Crystal & Space group & Method & Formation energy per atom [eV per atom] \\
\hline
BaMgSn2Te2O12 & P312 & r²SCAN & -1.88 \\